{"formula": "SrCaHf2O6", "sg": "Fm-3m", "xc": "SCAN", "electron band mass [m₀]": 0.49}
{"formula": "TaNbCo4", "sg": "F-43m", "case": "uniaxially strained by -1.6% along [001]", "xc": "PBE", "calculated density [g cm⁻³]": 11.22, "⟨dNN⟩ [Å]": 2.490, "shortest center-to-vertex distance in the Ta coordination polyhedron [Å]": 2.752, "longest Ta bond length in the first coordination shell [Å]": 2.904, "mean transverse strain ε_trans [%]": 0.523}
{"formula": "ZrSiTe", "sg": "P4/nmm", "case": "on the lattice of ZrGeTe", "xc": "PBE+D3(BJ)", "⟨dNN⟩ [Å]": 2.835, "average distance from the Si site to its 8 nearest neighbors [Å]": 2.777}
{"formula": "Ag2CuIn", "sg": "P4/mmm", "case": "external pressure of 16 GPa", "xc": "PBEsol", "theoretical electronic band gap [eV]": 0.00}
{"formula": "BaPbZr2O6", "sg": "Pmm2", "case": "(001) in-plane biaxial strain of -3%", "xc": "PBEsol", "average volume per atom [Å³/atom]": 14.2}
{"formula": "TiMoSi2", "sg": "Pmmm", "xc": "PET-MAD-S 1.6 (machine-learned potential)", "average volume per atom [Å³/atom]": 14.2}
{"formula": "zinc-blende SiGe", "xc": "optB88-vdW", "remark": "doubtful: it includes the strain energy of another functional's geometry", "energy relative to the Pmma ordering [meV/atom]": 10.73}
{"formula": "Ru2CoNi", "sg": "P4/mmm", "xc": "PBE", "near-Fermi-level density of states (DOS, window half-width ≈ 0.2 eV) [states/eV per atom]": 1.507, "spin polarization near the Fermi level [%]": -32.11, "largest atomic spin magnetic moment [μ_B]": 1.605}
{"formula": "Si2GeO6", "sg": "C222", "case": "+2% uniaxial strain along [100], other dimensions held", "xc": "PBEsol", "theoretical electronic band gap [eV]": 4.46}
{"formula": "Sn2PbSi", "sg": "R3m", "xc": "PBEsol+D3", "theoretical electronic band gap [eV]": 0.00}
{"formula": "SnGe2Si3N8", "sg": "Pm", "case": "external pressure of 10 GPa", "xc": "r²SCAN", "average volume per atom [Å³/atom]": 11.3}
{"formula": "MgHgTe2", "sg": "P4/mmm", "xc": "PBEsol", "near-Fermi-level density of states (DOS, window half-width ≈ 0.2 eV) [states/eV per atom]": 0.348, "GH [GPa]": 23.18, "Young's modulus (Voigt–Reuss–Hill average) [GPa]": 60.98, "elastic stiffness constant C11 [GPa]": 89.19, "elastic stiffness constant C12 [GPa]": 46.21, "elastic stiffness constant C13 [GPa]": 32.37}
{"formula": "B2NSb", "sg": "R3m", "xc": "RPBE", "remark": "doubtful: it includes the strain energy of another functional's geometry", "formation energy per atom [eV per atom]": 0.86}
{"formula": "TaNb4CN4", "sg": "Amm2", "xc": "PBE", "formation energy per atom [eV per atom]": -0.99}
{"formula": "In2GaAlAs4", "sg": "P-4m2", "xc": "PET-OMat-S+D3(BJ) (machine-learned potential)", "formation energy per atom [eV per atom]": -0.24}
{"formula": "CrNbSe4", "sg": "P-6m2", "xc": "rev-vdW-DF2", "remark": "doubtful", "average volume per atom [Å³/atom]": 20.3}
{"formula": "Rb6AuCuO2", "sg": "P-6m2", "xc": "PBE+D3(BJ)", "remark": "doubtful", "harmonic mean of the directional hole effective masses [m₀]": 4.032}
{"formula": "LiHSbNbO6", "sg": "R3", "xc": "SevenNet-l3i5+D3(BJ) (machine-learned potential)", "lowest ω_opt(Γ) (< 0 if imaginary) [cm^-1]": -1364}
{"formula": "Hg2ZnTe3", "sg": "C2", "xc": "r²SCAN", "average volume per atom [Å³/atom]": 30.9}
{"formula": "K2MnPI", "sg": "Ima2", "case": "treated as non-magnetic", "xc": "PBE", "energy relative to the FM-initialized state [meV per Mn atom]": 1144}
{"formula": "TiTa", "sg": "Cmmm", "case": "(001) in-plane biaxial strain of +1%", "xc": "PBEsol", "average volume per atom [Å³/atom]": 17.1}
{"formula": "Au2AgSn", "sg": "Amm2", "xc": "MACE-MPA-0 (machine-learned potential)", "average volume per atom [Å³/atom]": 19.6}
{"formula": "Nb4ZrN5", "sg": "Immm", "xc": "PBE", "theoretical electronic band gap [eV]": 0.00}
{"formula": "HfSiC2", "sg": "P63mc", "xc": "PBEsol", "harmonic mean of the directional hole effective masses [m₀]": 1.261}